FeLa2LiO6 in No. 148, Cr_Fe, 1 in 4 by PBEsol (remark: not the ground state; doubtful) => total magnetization of the cell 8 μB, largest atomic spin magnetic moment 2.137 μB
NbLaBa2O6 in No. 148, neutral Nb_Ba, 30-atom cell by r2SCAN => total magnetization of the cell 1 μB, largest atomic spin magnetic moment 0.604 μB
GeAs2Te4 in No. 166, Ti_Ge, 1 in 4 by PBEsol => total magnetization of the cell 0.000 μB, largest atomic spin magnetic moment 0.000 μB
corundum-type gallium oxide, Cu_Ga, 1 in 16 by PBEsol => total magnetization of the cell 2 μB, largest atomic spin magnetic moment 0.924 μB
RuNiLaBaO6 in No. 82, Ga_Ru, 1 in 4 by BEEF-vdW => total magnetization of the cell 14.96 μB, largest atomic spin magnetic moment 1.932 μB
BiIn2RuO8 in No. 65, neutral Vac_O (next to 1 Bi, 1 In and 1 Ru), 24-atom cell by r2SCAN+D3(BJ) (remark: doubtful: the cells may be in different spin or electronic states, so their differences needn't come from the stated change) => total magnetization of the cell 4.049 μB, largest atomic spin magnetic moment 1.568 μB
NiHg2TeO6 in No. 148, neutral Te_Hg, 40-atom cell by r2SCAN (remark: not the ground state) => total magnetization of the cell 8 μB, largest atomic spin magnetic moment 1.694 μB
CuSiO3 in Pmma, P substituting for O (2-fold site), 1 in 18 by rVV10 (remark: not the ground state; doubtful: the moment doesn't fit the electron count, so bands are partly filled on this k-mesh) => total magnetization of the cell 6.171 μB, largest atomic spin magnetic moment 0.659 μB
FeNa4O3 in No. 9, neutral Fe_i, 48-atom cell by PBEsol => total magnetization of the cell 26 μB, largest atomic spin magnetic moment 3.112 μB
ordered Sr0.5Ca0.5SnTe2 in No. 10, neutral Sn_Te (next to 2 Ca, 3 Sn and 1 Sr), 32-atom cell by LDA (remark: doubtful: the moment doesn't fit the electron count, so bands are partly filled on this k-mesh) => total magnetization of the cell 0.819 μB, largest atomic spin magnetic moment 0.273 μB
PtCa6O8 in No. 225, neutral Vac_O (6-fold site), 30-atom cell by r2SCAN (remark: doubtful) => total magnetization of the cell 0.211 μB, largest atomic spin magnetic moment 0.009 μB
wurtzite-derived Zn2PN3, Ni_P, 12.5% Ni by r2SCAN-L => total magnetization of the cell 1 μB, largest atomic spin magnetic moment 0.508 μB
CrTi4CN4 in No. 160, Pb_Ti (site 2 of 4), 1 in 16 by HSE06 => total magnetization of the cell 9.811 μB, largest atomic spin magnetic moment 2.542 μB
RuLaBa2O6 in No. 148, Sc_Ba, 1 in 6 by r2SCAN (remark: not the ground state) => total magnetization of the cell 8 μB, largest atomic spin magnetic moment 1.698 μB
nordenskiöldine (CaB2SnO6), neutral Vac_B, 40-atom cell by LDA => total magnetization of the cell 3 μB, largest atomic spin magnetic moment 0.877 μB
scheelite-type calcium molybdate in No. 88, Zn_Mo, 1 in 4 by optB88-vdW => total magnetization of the cell 4 μB, largest atomic spin magnetic moment 0.835 μB
La2FeAlO6 in I4/m, Ru substituting for Fe, 1 in 4 by r2SCAN+rVV10 (remark: not the ground state) => total magnetization of the cell 16 μB, largest atomic spin magnetic moment 4.017 μB
strontium tellurate (SrTeO4) in No. 88, neutral Vac_Sr, 24-atom cell by r2SCAN => total magnetization of the cell 2 μB, largest atomic spin magnetic moment 0.436 μB
ZnGdCsTe3 in No. 63, neutral Vac_Gd, 36-atom cell by r2SCAN0 => total magnetization of the cell 32 μB, largest atomic spin magnetic moment 6.867 μB
ordered W0.5Mo0.5S0.5Te1.5 in No. 156, Br_S (next to 3 Mo), 1 in 6 by rVV10 (remark: doubtful) => total magnetization of the cell 0.387 μB, largest atomic spin magnetic moment 0.104 μB
PbLi2GeCl6 in No. 146, Ga_Ge, 1 in 4 by r2SCAN => total magnetization of the cell 1 μB, largest atomic spin magnetic moment 0.361 μB
SnTeS4 in Pmn21, In substituting for Te, 1 in 4 by rVV10 (remark: doubtful: the moment doesn't fit the electron count, so bands are partly filled on this k-mesh) => total magnetization of the cell 0.550 μB, largest atomic spin magnetic moment 0.060 μB
Ba6S5Te in C2/m, neutral H interstitial, 36-atom cell by TM => total magnetization of the cell 1 μB, largest atomic spin magnetic moment 0.178 μB
TlSe-type In0.5Ga0.5Te, substitutional vanadium impurity at the gallium site, 1 in 8 by r2SCAN => total magnetization of the cell 1.928 μB, largest atomic spin magnetic moment 2.055 μB
ZnMoO4 in C2/m, Cl substituting for O (site 3 of 5), 1 in 16 by BEEF-vdW => total magnetization of the cell 1.003 μB, largest atomic spin magnetic moment 0.768 μB
LaFe4Al8 in I4/mmm, neutral Al vacancy (10-fold site), 26-atom cell by HSE06 (remark: doubtful) => total magnetization of the cell 19.91 μB
YLa3O6 in No. 148, P_O (site 1 of 2), 1 in 24 by PBEsol => total magnetization of the cell 1 μB, largest atomic spin magnetic moment 0.471 μB
La2FeZnO6 in R-3, Ti substituting for La, 1 in 8 by HISS => total magnetization of the cell 17 μB, largest atomic spin magnetic moment 4.168 μB
WZn2MgO6 in No. 146, neutral Vac_W, 40-atom cell by r2SCAN+D3(BJ)-ATM => total magnetization of the cell 6 μB, largest atomic spin magnetic moment 0.796 μB
wurtzite-stannite copper cadmium tin sulfide, Br_S (site 1 of 3), 1 in 16 by PBEsol => total magnetization of the cell 0.926 μB, largest atomic spin magnetic moment 0.132 μB
PbCoO6At in No. 149, neutral H_i, 27-atom cell by r2SCAN => total magnetization of the cell 1 μB
Cd2OsC6N6 in No. 162, neutral Vac_Cd, 30-atom cell by MS2 => total magnetization of the cell 2 μB, largest atomic spin magnetic moment 0.554 μB